Computed values

formula	space group	case	method	remark	result
amorphous SiO2 with 4.1 OH per nm²	-	band of the symmetric Si-Cl stretch of Cl bonded to Si (one mode per cell) at the reacting site after the step O-H* + SiHCl3 → O-SiHCl2* + HCl, 1.5 nm² cell	rev-vdW-DF2	one small patch, and a learned potential made the glass; the product may have lower forms	mean length of the stretching bonds 2.067 Å
aqueous cleavage of the Ti-N bond of Ti(OOH)(OH)2-NHTi(OH)3 (a cluster model of titanium nitride in peroxide) by H2O2 (keeping its O-O bond)	-	3 further explicit waters, etchant at 1 mol/L, a path on which the metal first binds the new group	r2SCAN-D4/SMD//B3LYP-D4	this method missed its lab check; the change with temperature is unreliable; the vibrations don't confirm a saddle; the metal has fewer neighbors than in many solids, so may react far more easily than its film; the metal may hold too few waters; ωB97M-V's barriers on metals are below measured ones; forms with a further bridge, which can be much lower, were left out	log10 of the Eyring rate per bond in s⁻¹ (80 °C, 1 mol/L of etchant) 7.1
tetragonal (P42/nmc) HfO2 with Sc on 6.25% of the cation sites and Mo on 3.12% of the cation sites	-	stress-free, one quasi-random Hf29Sc2MoO64 cell	HSE06	not checked against measurements; the tetragonal cell is distorted, and is tetragonal only on average	calculated band gap (counting any defect levels) 3.81 eV
zinc blende indium phosphide	F-43m, No. 216	Al_i, charge +2, 1 unpaired electron, no free-carrier scattering	r2SCAN + T-matrix and Boltzmann transport	this method missed its lab check on dopants that give free carriers; the defect's scattering is probably a little low; leaves out scattering by the defect's spin or reorientation	threshold defect concentration (lowering the lattice thermal conductivity at 300 K by 10%) 3.7e+18 cm⁻³; threshold defect concentration (lowering the lattice thermal conductivity at 300 K by 50%) 5.5e+19 cm⁻³
gas-phase pre-insertion complex of YCl3 and SiF2 leading to Y(SiClF2)Cl2	-	singlet	ωB97X-D3(BJ)	-	Y-Cl distance (bond that the reaction breaks) 2.57 Å; Y-Cl Mayer bond order (bond that the reaction breaks) 0.60; Y-Si distance (bond that the reaction forms) 3.36 Å; Y-Si Mayer bond order (bond that the reaction forms) 0.06; Si-Cl distance (bond that the reaction forms) 2.49 Å; Si-Cl Mayer bond order (bond that the reaction forms) 0.53
MgZnO2 (magnesium zinc oxide)	Pmc2_1, No. 26	Cr_Mg, an ordered alloy	r2SCAN with HSE06 band edges	less sure for a partly filled d or f shell; a charge may not be stable; an unsure finite-size correction; the host's gap may be too narrow; this method missed its lab check	transition level above valence band (+3/+2) 0.11 eV; transition level below conduction band (+3/+2) 3.75 eV
silicon carbide	F-43m, No. 216	Ta substituting for Si at the Si-core Lomer edge dislocation, Burgers vector 1/2⟨110⟩, line along ⟨110⟩, glide plane (001), core structure: 5/7 ring, one defect per 12.3 Å of line	r²SCAN	the crystal between the cell's cores is strongly sheared	distance from Ta to its nearest atom (at the core, charge +1) 2.03 Å; Löwdin charge of Ta (at the core, charge +1) 1.27 e; distance of its best site from the core's centre (charge +1) 1.8 Å; excess Voronoi volume of its best site in the clean core (charge +1) 14.5 %
IrSi	Pnma	free-standing 0.83 nm thick (100) film, 9 atomic layers, both faces Si-terminated and cut 1.00 Å above the next Ir layer, 300 K, current along [010]	RPBE on rescaled r2SCAN geometries	not checked against measurements	ratio to the bulk's conductivity (at the same constant relaxation time) 0.516
adsorbate-free wurtzite-type ZnO(10-10)	-	surface Zn atom (bonded to 3 O, and to S of the adsorbate; 0.1 Å above the adsorbate-free surface's top heavy atom; Zn-O 1.96 to 2.09 Å, Zn-adsorbate S 2.34 Å) beside reacted H2S (split into SH (on Zn) and H (on O)), coverage 0.75 per nm²	HSE06 ΔSCF on r2SCAN+rVV10 geometries	its lab check passed, but had no case like this; its calibration, in a metal, may not carry over; other products may be lower	core-level Zn 2p3/2 binding energy (from the vacuum level of the adsorbate-free surface, calibrated to one measured line) 1026.97 eV
silver	Fm-3m, No. 225	isolated 0.71 nm thick (111) slab, 3 atomic layers, with 6.9 F atoms/nm² adsorbed in an ordered layer on the top face	PBEsol on rescaled r2SCAN geometries	this method missed its lab check on elements' work functions	work function (mean of the top and bottom faces) 5.65 eV
unsupported (101) nanosheet comprising 6 cationic layers of t-HfO2 (P42/nmc)	-	indexed on a 3.6 × 3.6 × 5.2 Å cell, with 2 H2O taken up on each face, doped with 2 Gd for Hf and 1 O vacancy per 45 Å² cell, dopants in the second cation layer at the face with the lower vacuum level before doping	one-shot HSE06 on r2SCAN+rVV10 orbitals and geometries	the same calculation in r2SCAN+rVV10 missed its lab check; the doped film is only metastable with the dopants in the middle	segregation energy from the film's middle (negative if favorable) 0.023 eV per Gd
Al8SbAs7	F-43m	Ba on Al's site, an ordered alloy, on the 16e site with 4 As neighbours at a mean 2.48 Å	G₀W₀@r2SCAN + r2SCAN relaxation energies	not converged with the cell's size; not checked against measurements	transition level above valence band (0/-1) 0.93 eV
dissociation of adsorbed CH3CH(CH3)OH into adsorbed CH3C(CH3)OH and H on Mo(110) with 2.3 preadsorbed Cp ligands per nm²	-	1.75 nm² cell	rev-vdW-DF2	-	C-H distance in the transition state (breaking bond) 1.58 Å; magnitude of the transition state's imaginary frequency (rigid slab) 901 cm-1; net Bader charge on the adsorbate in the transition state -0.44 e; zero-point correction to the forward barrier -0.19 eV
Si2Cl6(ads) → SiCl2SiCl3(ads) + Cl(ads) on Si-terminated CoSi2(111), acac-precovered at 3.4 nm⁻²	-	1.49 nm² cell, acac: acetylacetonate	rev-vdW-DF2	this method missed its lab check on clean surfaces' barriers; the surface itself rearranges; the layer rearranges into a lower form than its reference; the layer has a lower arrangement that the search missed; counts from the reactant's rearranged layer; the top may be too high, as its layer is in a higher form than the reactant's; the barrier may be too low, as DFT didn't follow the whole path	activation barrier from the adsorbed reactant 1.01 eV
one H atom captured in an O vacancy in a-InGaMgO_x (In:Ga:Mg = 1:1:1)	-	12 sampled sites that can trap electrons, Fermi level at the conduction band minimum	HISS	a learned potential made the glass; not checked against measurements	share of sites whose stable charge is -1 58 %; share of sites whose stable charge is +1 42 %
ferroelectric t-BaTiO3(001) (P4mm) between (001)-oriented platinum plates with no voltage across them	-	25 cation planes thick, ending in BaO, fcc Pt strained to fit the film, abrupt single-domain model, planes counted from the interface that the polarization points away from	r2SCAN+rVV10	not checked against measurements	mean cation Bader charge in cation plane 1 1.50 e; mean cation Bader charge in cation plane 2 2.27 e; mean cation Bader charge in cation plane 3 1.57 e; mean cation Bader charge in cation plane 4 2.28 e; mean cation Bader charge in cation plane 5 1.56 e; mean cation Bader charge in cation plane 6 2.28 e
amorphous Ga-Zn oxide (Ga:Zn = 1:2)	-	Ga atom (bonded to 4 O; 2.46 Å from the defect) at interstitial H (charge -1; as a hydroxyl; nearest metals Ga at 2.5 Å, Zn at 2.6 Å, Zn at 2.7 Å, Zn at 2.8 Å and Ga at 2.8 Å)	LAK on r2SCAN geometries	such values missed their lab check; a learned potential made the glass; metals trap two of the electrons, and in HSE06 such forms are almost never as stable as charge +1	quadrupole coupling C_Q of ⁷¹Ga 19.5 MHz
clean Ta(110)	-	surface Ta atom (bonded to 9 Ta, and to N of the adsorbate; 0.1 Å above the adsorbate-free surface's top heavy atom; one of 2 alike) beside adsorbed atomic N, coverage 0.81 per nm²	r2SCAN ΔSCF on r2SCAN+rVV10 geometries	-	core-level Ta 4f7/2 binding energy (from the Fermi level, calibrated to one measured line) 22.08 eV; core-level Ta 4f7/2 binding-energy shift (relative to the substrate's own line) 0.52 eV; initial-state part of the Ta 4f7/2 shift (relative to the substrate's own line) 0.58 eV; final-state (screening) part of the Ta 4f7/2 shift (relative to the substrate's own line) -0.06 eV
Sn_Ni in FM Ni(100) (site depth 5.2 Å)	-	-	RPBE on rescaled rev-vdW-DF2 geometries	the same calculation in rev-vdW-DF2 missed its lab check on pure metals	substitution energy (Sn taken from solid α-Sn, Ni returned to ferromagnetic solid Ni) -0.05 eV
gaseous GeHI	-	name: iodogermylene	binary-encounter-Bethe (BEB) theory on G0W0 levels//ωB97X-D3(BJ)	not checked against measurements	electron-impact ionization rate coefficient (Maxwellian electrons, kT = 2 eV) 6.8e-16 m³/s; electron-impact ionization rate coefficient (Maxwellian electrons, kT = 3 eV) 4.6e-15 m³/s; electron-impact ionization rate coefficient (Maxwellian electrons, kT = 5 eV) 2.4e-14 m³/s; electron-impact ionization rate coefficient (Maxwellian electrons, kT = 10 eV) 9.9e-14 m³/s
Hf at the Cu/SiO2 coincidence phase boundary, (111) plane of Cu against the O-terminated (0001) plane of α-quartz SiO2	-	one solute atom per 0.66 nm², matched at 4:1 surface cells, rotated by 0°, SiO2 strained by 2.8% and 2.8%	GGA-PBEsol	not checked against measurements; an idealized interface, with no sites tried inside the SiO2; may depend strongly on the coverage	segregation energy from a substitutional site in bulk Cu (negative if bound) (most stable site) -4.09 eV
bixbyite indium oxide	Ia-3, No. 206	Au_In, on the In site with 6 O neighbours at a mean 2.18 Å, net spin 1 μB at charge +1 and 0 μB at charge 0, in a metastable form at charge 0	HSE06 + one-dimensional multiphonon theory	one charge is never the lowest (negative U); the host also self-traps holes; such values missed their lab check badly, and real capture can be far faster	direct multiphonon capture cross-section at 300 K (hole capture at charge 0) 2.8e-16 cm²; direct multiphonon capture cross-section at 150 K (hole capture at charge 0) 1.9e-16 cm²; direct multiphonon capture cross-section at 450 K (hole capture at charge 0) 3.7e-16 cm²; direct multiphonon capture coefficient at 300 K (hole capture at charge 0) 1.4e-09 cm³/s; activation energy of the capture cross-section near 300 K (hole capture at charge 0) 0.02 eV
α-quartz germanium dioxide	P3_121, No. 152	Mg_Ge, net spin 1 μB at charge +1 and 0 μB at charge 0	HSE06	it has rearranged away from the named sites; the same atoms are lower as another defect; such values missed their lab check	emission width at 0 K (electron capture at charge +1) 0.59 eV
AlN	P63mc	Y on Al's site at the threading screw (c-type) dislocation, Burgers vector [0001], line along [0001], lowest core structure found, one defect per 10.0 Å of line	r²SCAN	-	distance from Y to its nearest atom (in the bulk, charge 0) 2.16 Å; Löwdin charge of Y (in the bulk, charge 0) 1.02 e; relaxation volume (in the bulk, charge 0) 12.7 Å³